DFT results

amorphous 2:1:3 indium-gallium-zinc oxide, Zn atom (bonded to 5 O at 1.98 to 2.21 Å), defect-free, quenched sample 2 by HSE06 on r²SCAN geometries (remark: such values missed their lab check; a learned potential made the glass) => quadrupole coupling C_Q of ⁶⁷Zn 13.3 MHz
bare copper(111), tricarbonyl(trimethylenemethane)ruthenium adsorbed on a full inhibitor layer of 1,3-dimethylimidazol-2-ylidene (bound by IMe → C5H7N2* + ½ H2; 3.4 per nm²), less one molecule per cell,, 1.48 nm² cell by transition-state theory on r²SCAN+rVV10 (remark: not checked against measurements; with estimated vibrations) => Arrhenius activation energy of molecular desorption (250 °C) 0.47 eV, log10 of the prefactor of molecular desorption in s⁻¹ (250 °C) 17.6, log10 of the rate constant of molecular desorption in s⁻¹ (150 °C) 11.9, log10 of the rate constant of molecular desorption in s⁻¹ (250 °C) 13.0
a-InGaZnO$_{4}$ (low density, 4.75 g/cc), O atom (bonded to 2 Ga and 1 Zn; 2.98 Å from the defect) at an O vacancy holding one H (charge -1; as H on metal; the missing O was bonded to 2 Ga and 1 Zn; nearest metals Zn at 1.7 Å, Ga at 1.7 Å, Ga at 2.9 Å, Ga at 3.5 Å and In at 3.8 Å) by r2SCAN meta-GGA (remark: not checked against measurements; a learned potential made the glass; metals trap two of the electrons, and in HSE06 such forms are almost never as stable as charge +1; without the cell's charged background, about 0.2 eV higher per unit of positive charge; with the core hole its sign may differ) => initial-state O 1s binding-energy shift (relative to its element's mean in the defect-free film) 0.16 eV, initial-state O 1s binding-energy shift (relative to the same atom without the defect) -0.05 eV
bare W(110), N atom (in N2; bonded to N, and to 3 W of the surface; one of 2 alike) of reacted N2O (split into N2 (on W) and O (on W)), coverage 0.88 per nm² by r²SCAN ΔSCF on r²SCAN+rVV10 geometries (remark: not checked against measurements; other products may be lower) => core-level N 1s binding-energy shift (relative to N bonded to N in gaseous N2O, after adding the adsorbate-free surface's work function) -5.17 eV, initial-state part of the N 1s shift (relative to N bonded to N in gaseous N2O, after adding the adsorbate-free surface's work function) 0.24 eV, final-state (screening) part of the N 1s shift (relative to N bonded to N in gaseous N2O, after adding the adsorbate-free surface's work function) -5.41 eV
reaction AlH(CH$_{3}$)$_{2}$F* + TiF$_{3}$* → Ti(CH$_{3}$)F$_{3}$* + AlH(CH$_{3}$)F* on the Al-terminated Al$_{3}$Ti(110) surface by harmonic transition-state theory on r²SCAN+rVV10//rev-vdW-DF2 (remark: the same calculation in rev-vdW-DF2 missed its lab check on barriers; may include the slab's own magnetism) => log10 of the forward rate constant in s⁻¹ (200 °C, per site at unit coverages) 8.3, log10 of the forward rate constant in s⁻¹ (300 °C, per site at unit coverages) 8.8, log10 of the forward rate constant in s⁻¹ (400 °C, per site at unit coverages) 9.1
α-Al2O3 (space group R-3c), Si on Al's site, in its lowest form at each charge by r2SCAN meta-GGA (remark: not checked against measurements) => lowest principal value of the elastic dipole (positive if it expands the crystal) (charge -1, Fermi level at the valence band top) 5.3 eV, middle principal value of the elastic dipole (positive if it expands the crystal) (charge -1, Fermi level at the valence band top) 20.0 eV, highest principal value of the elastic dipole (positive if it expands the crystal) (charge -1, Fermi level at the valence band top) 20.0 eV
trigonal V$_{2}$N (space group P$\bar{3}$1m), copper hopping between interstitial positions by RPBE on r²SCAN geometries (remark: not checked against measurements) => migration barrier (within the (001) plane) 1.20 eV, migration barrier (in all three dimensions) 2.13 eV, solution energy at the highest saddle (against bulk Cu) 5.92 eV
H-saturated Si(110) (one H bonded to each top Si atom) after 4.8 HF per nm² have been adsorbed, reaction HF(g) → HF(surface, split or whole), 1.25 nm² cell by HSE06//r²SCAN+rVV10 (remark: r2SCAN+rVV10 missed its lab check on metals; a rebuilt layer, which a real surface needn't reach) => mean reaction energy (from zero up to this coverage) -0.97 eV, mean reaction energy (from 3.2 per nm² up to this coverage) -1.19 eV